compound & system & method & remark & log10 of the equilibrium site occupancy (fraction of sites) by the intact molecule at 400 °C, neglecting reactions \\
\hline
amorphous SiO2 with 4.1 OH/nm² & MoOF4 adsorbed on a full inhibitor layer of (dimethylamino)trimethylsilane (bound by SiMe3(NMe2) + H* → SiC3H9* + C2H7N; 2.8 per nm²), 1.45 nm² cell, gas at 10 Pa & transition-state theory on ωB97M-V//r2SCAN+rVV10 & not checked against measurements; one patch of a glass that a learned potential made; the slab has a lower form; with estimated vibrations & -9.1 \\